Simulation summary

trigonal Ba3Lu2MoO9 (P-3m1) / r²SCAN / closest Mo–O contact distance: 1.93 Å / closest Lu–O contact distance: 2.11 Å / closest Ba–O contact distance: 2.89 Å
monoclinic BaSr2MnCl8 (P2/m) / r2SCAN+U+rVV10 / closest Mn–Cl contact distance: 2.56 Å / closest Sr–Cl contact distance: 2.88 Å / closest Ba–Cl contact distance: 3.00 Å
cubic ZrWFe4 (F-43m) / r²SCAN / Fe–Fe nearest-neighbor distance: 2.44 Å / closest W–Fe contact distance: 2.87 Å / closest Zr–Fe contact distance: 2.87 Å
orthorhombic Ni2RhTe4 (Imma) / r²SCAN / closest Ni–Te contact distance: 2.46 Å / closest Rh–Te contact distance: 2.63 Å
YbCrPoO6 (P-31c) / r²SCAN / closest Cr–O contact distance: 1.94 Å / closest Po–O contact distance: 2.08 Å / closest Yb–O contact distance: 2.27 Å
tetragonal LiAgO2 (P42/mmc) / r²SCAN / closest Li–O contact distance: 1.91 Å / closest Ag–O contact distance: 2.01 Å
Ba4WN4I2 (P21) / r2SCAN+rVV10 / closest W–N contact distance: 1.85 Å / closest Ba–N contact distance: 2.64 Å / closest Ba–I contact distance: 3.33 Å
hexagonal La5Ag3 (P63/mcm) / r²SCAN / closest La–Ag contact distance: 3.17 Å
orthorhombic CaIrGe2 (Cmcm) / r²SCAN / closest Ir–Ge contact distance: 2.55 Å / closest Ca–Ir contact distance: 2.96 Å
monoclinic PbH3SBr3 (Cm) / r2SCAN+rVV10 / closest H–S contact distance: 1.37 Å / closest H–Br contact distance: 2.21 Å / closest Pb–Br contact distance: 2.95 Å
cubic SrPdAg4 (F-43m) / r²SCAN / Ag–Ag nearest-neighbor distance: 2.76 Å / closest Pd–Ag contact distance: 3.25 Å / closest Sr–Ag contact distance: 3.25 Å
monoclinic Sr3AsP (P21/c) / r2SCAN+rVV10 / closest Sr–P contact distance: 2.94 Å / closest Sr–As contact distance: 3.17 Å
GdWO4I (C2/m) / r²SCAN / closest W–O contact distance: 1.77 Å / closest Gd–O contact distance: 2.32 Å / closest Gd–I contact distance: 3.13 Å
LiPd5Tl2 (I4/mmm) / r²SCAN / closest Li–Pd contact distance: 2.82 Å / Pd–Pd nearest-neighbor distance: 2.82 Å / closest Pd–Tl contact distance: 2.82 Å
monoclinic Ni3O4 (C2/m) / r2SCAN+U / closest Ni–O contact distance: 1.87 Å
monoclinic Ag2Mg2TeO6 (C2/m) / r²SCAN / closest Te–O contact distance: 1.89 Å / closest Mg–O contact distance: 2.07 Å / closest Ag–O contact distance: 2.10 Å
orthorhombic Na3PuO4 (Cmmm) / r2SCAN+U / closest Pu–O contact distance: 1.97 Å / closest Na–O contact distance: 2.33 Å
orthorhombic FeRhPt2 (Cmmm) / r²SCAN / closest Fe–Rh contact distance: 2.71 Å / Pt–Pt nearest-neighbor distance: 2.71 Å
tetragonal Mg12PtIn3 (P4/mmm) / r²SCAN / Mg–Mg nearest-neighbor distance: 2.88 Å / closest Mg–Pt contact distance: 2.88 Å / closest Mg–In contact distance: 3.11 Å
orthorhombic MoNi5Pt6 (Cmmm) / r²SCAN / closest Ni–Pt contact distance: 2.62 Å / closest Mo–Pt contact distance: 2.65 Å
tetragonal Y8AuGe5 (I-4) / r²SCAN / closest Y–Ge contact distance: 2.88 Å / closest Y–Au contact distance: 2.91 Å
tetragonal ZnIn4 (I4/m) / r²SCAN / closest Zn–In contact distance: 3.15 Å
tetragonal La4S7 (I-42m) / r²SCAN / S–S nearest-neighbor distance: 2.88 Å / closest La–S contact distance: 2.95 Å
triclinic BiNiNbO5 (P-1) / r2SCAN+U / closest Nb–O contact distance: 1.80 Å / closest Ni–O contact distance: 2.05 Å / closest Bi–O contact distance: 2.11 Å